Computed values

Calculations on L1₁-ordered PtCu ((10-10) biaxial strain, ε = +0.8%) with GGA-PBEsol yield a V/N of 13.5 Å^3/atom.

With r²SCAN-L, we obtain for ScZnBi (space group I4/mmm) a V/N of 23.4 Å^3/atom.